Simulation summary

free pair of neutral neon and platinum atoms, lowest electronic state found, head-on collision, by centre-of-mass energy / scalar-relativistic ωB97M-V (remark: not checked against measurements) / distance of closest approach at 300 eV: 0.740 Å / distance of closest approach at 1000 eV: 0.524 Å / distance of closest approach at 3000 eV: 0.3585 Å
free pair of neutral argon and calcium atoms, lowest electronic state found, head-on collision, by centre-of-mass energy / scalar-relativistic ωB97M-V (remark: not checked against measurements) / distance of closest approach at 1 eV: 2.383 Å / distance of closest approach at 3 eV: 2.025 Å / distance of closest approach at 10 eV: 1.675 Å / distance of closest approach at 30 eV: 1.346 Å / distance of closest approach at 100 eV: 0.983 Å / distance of closest approach at 300 eV: 0.725 Å
free pair of neutral vanadium and iridium atoms, lowest electronic state found, head-on collision, by centre-of-mass energy / scalar-relativistic Hartree-Fock (remark: not checked against measurements) / distance of closest approach at 300 eV: 0.851 Å / distance of closest approach at 1000 eV: 0.637 Å / distance of closest approach at 3000 eV: 0.4568 Å
an isolated pair of neutral N and Os atoms, lowest electronic state found, head-on collision, by centre-of-mass energy / scalar-relativistic Hartree-Fock (remark: not checked against measurements; lacks spin-orbit coupling, which matters here) / distance of closest approach at 1 eV: 1.466 Å / distance of closest approach at 3 eV: 1.366 Å / distance of closest approach at 10 eV: 1.222 Å / distance of closest approach at 30 eV: 1.057 Å / distance of closest approach at 100 eV: 0.854 Å
free pair of neutral niobium and tin atoms, lowest electronic state found, head-on collision, by centre-of-mass energy / scalar-relativistic ωB97M-V (remark: not checked against measurements) / distance of closest approach at 1000 eV: 0.701 Å / distance of closest approach at 3000 eV: 0.4975 Å
free pair of neutral helium and magnesium atoms, lowest electronic state found, head-on collision, by centre-of-mass energy / scalar-relativistic LDA (remark: not checked against measurements) / distance of closest approach at 1000 eV: 0.1527 Å / distance of closest approach at 3000 eV: 0.0742 Å
free pair of neutral argon and cadmium atoms, lowest electronic state found, head-on collision, by centre-of-mass energy / scalar-relativistic ωB97M-V (remark: not checked against measurements) / distance of closest approach at 1 eV: 2.445 Å / distance of closest approach at 3 eV: 2.076 Å / distance of closest approach at 10 eV: 1.705 Å / distance of closest approach at 30 eV: 1.395 Å / distance of closest approach at 100 eV: 1.070 Å / distance of closest approach at 300 eV: 0.817 Å
an isolated pair of neutral Xe and Re atoms, lowest electronic state found, head-on collision, by centre-of-mass energy / scalar-relativistic ωB97M-V (remark: not checked against measurements) / distance of closest approach at 300 eV: 1.020 Å / distance of closest approach at 1000 eV: 0.760 Å / distance of closest approach at 3000 eV: 0.559 Å
free pair of neutral tin and mercury atoms, lowest electronic state found, head-on collision, by centre-of-mass energy / scalar-relativistic r2SCAN (remark: not checked against measurements) / distance of closest approach at 1 eV: 2.198 Å / distance of closest approach at 3 eV: 2.041 Å / distance of closest approach at 10 eV: 1.806 Å / distance of closest approach at 30 eV: 1.562 Å / distance of closest approach at 100 eV: 1.284 Å / distance of closest approach at 300 eV: 1.026 Å
free pair of neutral sulfur and rhenium atoms, lowest electronic state found, head-on collision, by centre-of-mass energy / scalar-relativistic MP2 (remark: not checked against measurements; lacks spin-orbit coupling, which matters here) / distance of closest approach at 1 eV: 1.641 Å / distance of closest approach at 3 eV: 1.585 Å / distance of closest approach at 10 eV: 1.464 Å / distance of closest approach at 30 eV: 1.290 Å / distance of closest approach at 100 eV: 1.045 Å
free pair of neutral rubidium and tungsten atoms, lowest electronic state found, head-on collision, by centre-of-mass energy / scalar-relativistic PBE0 (remark: not checked against measurements; lacks spin-orbit coupling, which matters here) / distance of closest approach at 1 eV: 2.307 Å / distance of closest approach at 3 eV: 2.072 Å / distance of closest approach at 10 eV: 1.769 Å / distance of closest approach at 30 eV: 1.489 Å / distance of closest approach at 100 eV: 1.191 Å
free pair of neutral zirconium and palladium atoms, lowest electronic state found, head-on collision, by centre-of-mass energy / scalar-relativistic PBE0 (remark: not checked against measurements) / distance of closest approach at 1000 eV: 0.680 Å / distance of closest approach at 3000 eV: 0.4809 Å